| Compound | Case | Theory | Remark | Result |
|---|---|---|---|---|
| α-cristobalite SiO₂(101) with 4.9 Q³ silanols/nm² | Ga atom (bonded to 3 C, and to O of the surface) of intact adsorbed GaEt3, 0.61 nm⁻² coverage | r2SCAN on r2SCAN+rVV10 geometries | - | ground-state Bader charge of Ga 1.29 e; Ga Bader charge (core-hole state, incl. hole charge) 1.54 e; core-hole-induced increase in the adsorbate's Bader electron count (overestimates CT) 0.10 |
| single Ga adatom on a free-standing pristine 1H-NbS₂ monolayer | relaxed adsorption geometry | rev-vdW-DF2 | - | Bader partial charge of gallium 0.64 e; m_Hirshfeld(Ga) 0.00 Bohr magnetons; total magnetization 0 Bohr magnetons; shortest Ga-S distance 2.69 Å; shortest Ga-Nb distance 3.47 Å |
| monoclinic gallium oxide | complex of aluminum substituting for gallium and the gallium self-interstitial, defect charge +1, Ga site with CN = 4, host d(Ga–O) = 1.84–1.87 Å | r2SCAN | - | q_Bader(Ga) for one atom 1.3 Å from the defect center 1.39 e; q_Bader(O) averaged over 2 atoms 1.4 Å from the defect center -1.45 e; mean Bader charge on the 2 O atoms in the lower-valued of 2 groups at 2.6 Å from the defect centre -1.44 e; average Bader charge of 2 O atoms 2.6 Å from the defect center (higher-valued of 2 types at that distance) -1.29 e; q_Bader(Ga) averaged over 2 atoms 3.2 Å from the defect center 1.92 e; Bader charge on a single Ga atom at 3.3 Å from the defect centre, the lower of 2 distinct values there 1.29 e |
| (111) surface of TiN with a full oxygen overlayer where the next nitrogen layer would lie and hydrogen on every third oxygen atom | Ga atom (bonded to 3 C, and to O of the surface) of intact adsorbed GaMe3, 1.08 nm⁻² coverage | r2SCAN on r2SCAN+rVV10 geometries | an idealized termination | ground-state Bader charge of Ga 1.36 e |
| hexagonal gallium nitride | complex of germanium substituting for gallium and fluorine at an interstitial site, in the q = 0 charge state | r2SCAN | - | q_Bader(Ga) for one atom 3.5 Å from the defect center 1.62 e; q_Bader(Ga) for one atom 4.0 Å from the defect center 1.61 e; q_Bader(Ga) averaged over 2 atoms 4.8 Å from the defect center 1.61 e |
| a-InGaZnO₄ (6.9 OH/nm²) | surface Ga atom (bonded to 4 O; 1.7 Å below the adsorbate-free surface's top heavy atom; one of 2 alike) beside the adsorbed product of the step O-H* + O-Mg(C5H5)* → (O)2Mg* + CpH (earlier: MgCp2 binds at O-H and loses Cp as CpH), 0.86 nm⁻² coverage | r2SCAN on r2SCAN+rVV10 geometries | one small patch, and a learned potential made the glass; the surface is metastable, as it has a lower form; the product may have lower forms | ground-state Bader charge of Ga 1.86 e; Ga Bader charge (core-hole state, incl. hole charge) 2.23 e; range (max − min) of Ga 2p3/2 shifts over like atoms in the initial-state approximation 0.08 eV |
| Ga/1H-MoS₂ monolayer with one upper-face S monovacancy (one Ga atom, no substrate) | adatom site after deposition from below | r2SCAN+rVV10 | - | Bader partial charge of gallium 0.67 e; m_Hirshfeld(Ga) 0.00 Bohr magnetons; total magnetization 1 Bohr magnetons; shortest Ga-S distance 2.62 Å; shortest Ga-Mo distance 3.36 Å |
| corundum (alumina) | complex of carbon substituting for oxygen and gallium substituting for aluminum, charge -2, atom: Ga with 1 C at 1.86 Å and 5 O at 1.90 to 2.26 Å, part of the defect | r2SCAN | - | ground-state Bader charge of Ga 1.70 e |
| Ga substituting for Ta in amorphous Ta₂N | averaged over sites | r2SCAN | a learned potential made the glass | Bader partial charge of gallium 0.23 e; volume of the Bader basin of Ga 13.9 Å3; Ga magnetic moment 0.0 Bohr magnetons; first-neighbour distance of the Ga atom 2.11 Å |
| ZB gallium arsenide | arsenic–gallium divacancy, charge -2, atom: Ga with 3 As at 2.51 to 2.63 Å and 1 Ga at 2.92 Å, 2.0 Å from the defect | r2SCAN | - | ground-state Bader charge of Ga 0.46 e; defect-induced change in the Bader charge on gallium -0.21 e |
| Ru(0001) surface with a 1/4 ML p(2×2) oxygen adlayer in hcp hollow sites | Ga atom (in C4H10Ga; bonded to 2 C, and to 3 Ru of the surface) of reacted GaEt3 (split into C4H10Ga (on Ru) and C2H5 (on Ru)), 0.99 nm⁻² coverage | r2SCAN on r2SCAN+rVV10 geometries | other products may be lower | ground-state Bader charge of Ga 0.90 e; Ga Bader charge (core-hole state, incl. hole charge) 0.88 e; core-hole-induced increase in the adsorbate's Bader electron count (overestimates CT) 0.95 |
| one extra Ga atom in carbon-doped silicon oxide (SiCOH) with a 1:3 methyl-to-Si ratio | q = 0, ensemble mean over amorphous models, lowest-energy site in each | r2SCAN | the glass is a bond-switching model | Bader partial charge of gallium 0.11 e; total magnetization 1 Bohr magnetons |
| extra Ga atom in porous organosilicate glass (SiCOH) with two methyl groups to three Si | charge state +1, averaged over cells | r2SCAN | the glass is a bond-switching model | QTAIM charge of Ga at the start of migration 0.83 e; M_tot at the migration IS 0 Bohr magnetons; distance between Ga and the closest neighboring atom in the initial configuration for migration 2.30 Å; distortion energy of the amorphous matrix in the initial state of migration 0.53 eV |
| clean Si(100)-p(2×2) with buckled dimers | Ga atom (bonded to Si of the surface) of reacted GaCl3 (split into Ga (on Si) and 3 × Cl (on Si)), 0.85 nm⁻² coverage | r2SCAN on r2SCAN+rVV10 geometries | other products may be lower | ground-state Bader charge of Ga 0.51 e; Ga Bader charge (core-hole state, incl. hole charge) 0.77 e; core-hole-induced increase in the adsorbate's Bader electron count (overestimates CT) 0.62 |
| interstitial Ga in amorphous In₂O₃ | q = +3, ensemble mean over amorphous models, lowest-energy site in each | r2SCAN | a learned potential made the glass | Bader partial charge of gallium 1.92 e; total magnetization 0 Bohr magnetons |